| Formula | System | Theory | Remark | Transition-state energy referenced to the reactants at infinite separation [eV] | E_TS − E_IS, with the adsorbed state as initial state (IS) [eV] | E_TS(inhibited) − E_TS(uninhibited), each at its best site [eV] |
|---|---|---|---|---|---|---|
| methylated amorphous SiO2 (a model of SiOCH), with 2.8 Si-CH3 and 1.4 OH per nm² | reaction RuCpEt(CO)2 → Ru(C5H5)Et(CO)* + CO (RuCpEt(CO)2 = dicarbonyl(cyclopentadienyl)(ethyl)ruthenium) at a full inhibitor layer of (dimethylamino)trimethylsilane (bound by SiMe3(NMe2) + H* → SiC3H9* + C2H7N; 0.7 per nm²), 1.45 nm² cell | ωB97M-V//r²SCAN+rVV10 | not checked against measurements; an unconfirmed saddle; one patch of a glass that a learned potential made; the slab may have a lower form | 1.37 | 2.07 | -0.02 |